DFT results

Crystal & Symmetry & Theory & Shear modulus G [GPa] & Young modulus [GPa] \\
\hline
HfSeS & F$\bar{4}$3m & r2SCAN+rVV10 & 32 & 78 \\
La$_{4}$SnBiON & Pmn2$_{1}$ & r2SCAN meta-GGA & 17 & 43 \\
Mg$_{3}$AlSb$_{2}$P & C222$_{1}$ & r2SCAN+rVV10 & 29 & 73 \\
Ti$_{35}$N$_{36}$ & P3m1 & DFT (PBEsol) & 195 & 481 \\
Er$_{5}$Rh$_{2}$B$_{8}$ & P$\bar{3}$m1 & r2SCAN meta-GGA & 97 & 241 \\
Ti3N4 & P-3m1 & r2SCAN meta-GGA & 167 & 417 \\
B$_{8}$SbAs$_{5}$P$_{2}$ & Pm & r2SCAN meta-GGA & 139 & 314 \\
HgZn4TeSe4 & Imm2 & r2SCAN+rVV10 & 25 & 65 \\
Mn$_{2}$FeN$_{3}$ & I4/mmm & r2SCAN meta-GGA & 117 & 295 \\
Ir$_{2}$Pt$_{2}$Cu & P$\bar{3}$m1 & r2SCAN meta-GGA & 107 & 285 \\
YFeB$_{2}$ & Pnma & r2SCAN meta-GGA & 113 & 265 \\
Pt$_{2}$Ga$_{2}$Al & P$\bar{3}$m1 & r2SCAN+rVV10 & 61 & 164 \\
TaNi & P4/nmm & r2SCAN meta-GGA & 87 & 232 \\
Mg$_{15}$TeSe$_{2}$S$_{12}$ & Imm2 & r2SCAN meta-GGA & 53 & 128 \\
Cs$_{3}$Li$_{2}$CuTe$_{3}$ & Cmme & r2SCAN+rVV10 & 7 & 19 \\
Pt7Cu2Zn11 & P4/mmm & r2SCAN meta-GGA & 60 & 161 \\